| Formula | Symmetry | Case | Theory | Remark | Result |
|---|---|---|---|---|---|
| GaNbO4 | Pnc2 | holes | HSE06 + spin-orbit coupling | - | S (900 K, doping 1e+18 cm⁻³) 795 uV/K; S (900 K, doping 1e+19 cm⁻³) 597 uV/K; S (900 K, doping 1e+20 cm⁻³) 399 uV/K; S (900 K, doping 1e+21 cm⁻³) 205 uV/K |
| MgCrPd6 | P4/mmm | - | PBEsol | - | resistivity ρ at 300 K 27.0 μΩ·cm |
| Be2Si2As3P | C2 | - | r2SCAN | signs depend on the cell's orientation | SHG tensor component d16 20.7 pm/V; SHG tensor component d14 -17.0 pm/V; SHG tensor component d23 -16.2 pm/V; SHG tensor component d22 2.78 pm/V |
| 3R-MoSeS | R3m | T = 300 K | r²SCAN+rVV10 | - | frequency at which the normalised accumulated lattice thermal conductivity for 100 nm crystallites reaches 50% 100 1/cm; frequency at which the normalised accumulated lattice thermal conductivity for 100 nm crystallites reaches 90% 159 1/cm |
| Sc3AlO6 | R-3 | - | r2SCAN | - | F_vib(50 K) 76 meV/atom; F_vib(100 K) 75 meV/atom; F_vib(200 K) 70 meV/atom; F_vib(298 K) 59 meV/atom; F_vib(600 K) -10 meV/atom; F_vib(1000 K) -157 meV/atom |
| Y2Cu2O2TeSe | P4mm | - | r2SCAN | signs depend on the cell's orientation | piezoelectric stress coefficient e15 0.15 C/m²; piezoelectric stress coefficient e31 0.04 C/m²; piezoelectric stress coefficient e33 0.21 C/m² |
| Heusler Co2HfSn | - | - | r2SCAN | - | per-axis rms displacement of Co atoms from equilibrium at 0 K 0.040 angstrom; per-axis rms displacement of Hf atoms from equilibrium at 0 K 0.028 angstrom; per-axis rms displacement of Sn atoms from equilibrium at 0 K 0.032 angstrom |
| Cu2MgSnTe4 | P-42m | T = 300 K | r²SCAN+rVV10 | - | median mean free path Λ of thermal energy carriers 98 nm; median group velocity of heat-carrying phonons 1.7 km/s; median lifetime of the phonons responsible for heat conduction 52 ps |